interstitial F at the (113) twin boundary in C54 TiSi2, area per solute 0.72 nm², axis convention a < b < c
functional: RPBE
remark: not checked against measurements
E_seg at the most stable site, relative to a bulk TiSi2 interstitial site (negative = bound): -2.38 eV